We ran PET-OMat-S+D3(BJ) (machine-learned potential) on monoclinic HfSnS2Se2 (space group P2/m) ((100) biaxial strain, ε = +3%) (remark: without LO-TO splitting) and found that its highest phonon wavenumber at q = 0 (without LO–TO splitting) is 284 1/cm.
We ran GGA-PBE on monoclinic GeSi2O6 (space group C2) (under uniaxial strain of +3% in the [100] direction, other dimensions fixed) (remark: without LO-TO splitting) and found that its highest phonon wavenumber at q = 0 (without LO–TO splitting) is 1088 1/cm.
We ran WC on CsCl-type LaZn (space group Pm-3m) (remark: without LO-TO splitting) and found that its highest phonon wavenumber at q = 0 (without LO–TO splitting) is 121 1/cm.
When ZrPCl (space group P3m1) (-1.2% biaxial strain in the (0001) plane) is calculated with PBE+D3(BJ) (remark: without LO-TO splitting), the highest phonon wavenumber at q = 0 (without LO–TO splitting) is 366 1/cm.